DFT results

Task: estimate the r²SCAN result for the point defect Tl_Ga in Au1 Ga1 Sn1 Zr1 (Pmmm, #47) (on 1 of 8 sublattice sites).
Answer: D(E) averaged from about 0.4 eV below to about 0.4 eV above EF 0.411 states/eV per atom

Task: estimate the DFT-LDA result for the neutral point defect Al_Co in Al3 Co2 Pd1 Zr3 (P31m, #157) (27-atom simulation cell).
Answer: D(E) averaged from about 0.4 eV below to about 0.4 eV above EF 0.529 states/eV per atom